DFT results

AcCsTe2 [P63/mmc]
functional: DFT-HSE06
calculated band gap: 2.6 eV

Ga3Al3P2Sb4 [P3m1], on the lattice of Ga3Al3P2As4
functional: DFT-HSE06
remark: doubtful
calculated band gap: 0.3 eV

ScSr2SbO6 [C2/m]
functional: GW (G0W0@HSE06)
calculated band gap: 6.8 eV

CsNa2Au3Bi2 [R-3m]
functional: revM11
remark: doubtful
calculated band gap: 4.2 eV

YSeI [Pmmn], -3% isotropic strain within the (001) plane
functional: LDA (VWN)
calculated band gap: 1.9 eV

LiNa3Cs2AsP [Pm]
functional: DFT-HSE06
calculated band gap: 0.9 eV

TlAgCs2Cl4F2 [I4/mmm]
functional: DFT-HSE06
calculated band gap: 1.3 eV

CdCaNaP [F-43m]
functional: DFT-HSE06
calculated band gap: 0.2 eV

AuCaSb [P63mc], uniaxial [1-100] strain of +2.4%
functional: GAM
remark: doubtful
calculated band gap: 0.0 eV

Ni2PdRhGe2 [P4mm]
functional: DFT-HSE06
calculated band gap: 0.0 eV

dipotassium diselenide [Immm]
functional: WC
calculated band gap: 0.9 eV

PbMgCs2Cl6 [Fm-3m]
functional: DFT-HSE06
calculated band gap: 4.8 eV

HfCd3Mg3O8 [C2/m]
functional: DFT-HSE06
calculated band gap: 2.5 eV

IrRbNaKH6 [F-43m]
functional: DFT-HSE06
calculated band gap: 4.9 eV

Ti2CO [P-3m1], cell parameters taken from Ti2CN
functional: DFT-HSE06
calculated band gap: 0.0 eV

CdPbSe2 [R-3m], +2% strain along the [0001] axis, no transverse cell relaxation
functional: r²SCANh
calculated band gap: 1.2 eV

Al2S2Te [I41md]
functional: DFT-r2SCAN
calculated band gap: 3.1 eV

SnPbS2 [P63mc]
functional: DFT-HSE06
calculated band gap: 1.2 eV
lab value: SnPbS2 (Pnma): optical gap 1.05 eV

ZnMnLa6N2 [I4/mmm], -1.2% isotropic strain within the (110) plane
functional: DFT-HSE06
calculated band gap: 0.0 eV

CoSi2Al6 [P-62m], on the lattice of CoGa2Al6
functional: HISS
calculated band gap: 0.0 eV

LiK3Rb2O2Te [Pmm2]
functional: r²SCAN+D4
calculated band gap: 1.2 eV

InIr4Y [F-43m], cell parameters taken from YNi4In
functional: DFT-HSE06
calculated band gap: 0.0 eV

Ge3N4 [P31c]
functional: DFT-HSE06
calculated band gap: 3.8 eV

In2CS [P-4m2]
functional: DFT-HSE06
calculated band gap: 1.2 eV